First-principles data

Task: estimate the r2SCAN result for Y₃InN (Pm3̄m, no. 221).
Answer: volume per atom 22.3 A^3/atom